DFT results

- H₂B₂P₂O₉ (C2): DFT (r2SCAN) density 2.53 g/cm³, cohesive energy 5.45 eV/atom
- BiPaO₄ (bismuth protactinium oxide) (I4₁/amd): DFT (r2SCAN) density 10.21 g/cm³, energy above competing phases -75 meV/atom, cohesive energy 6.17 eV/atom
- NaTcO4 (I-42m): DFT (r2SCAN) density 3.45 g/cm³, energy above competing phases 40 meV/atom
- KTe (Cmcm): r²SCAN+rVV10 density 3.35 g/cm³, energy above competing phases 30 meV/atom, cohesive energy 2.70 eV/atom, states at Fermi level 0.28 per eV per atom